Computed values

O vacancy near the interface of amorphous Al₂O₃ on one-layer WSe₂, layer: amorphous Al₂O₃, distance from interface 2: 2.1 Å, bonded atoms: 3 Al by r²SCAN+rVV10 (remark: one site in one model; a metastable level in HSE06; not converged with the cell's size; a lower structure may be missing; the same calculation in HSE06 missed its lab check) => CTL (+2/+1) referenced to the VBM of single-layer WSe₂ 0.23 eV
interstitial O near the interface of amorphous HfO2 on monolayer WSe2, 0.1 Å into the monolayer WSe2 from interface 1, bonded to 1 Hf + 1 Se at charge 0, bonded to 3 Hf at charge -2 by TASK (remark: one site in one model; a metastable level in HSE06; includes a wider rearrangement of the stack; not converged with the cell's size; the same calculation in HSE06 missed its lab check) => CTL (0/-1) referenced to the VBM of single-layer WSe₂ 0.78 eV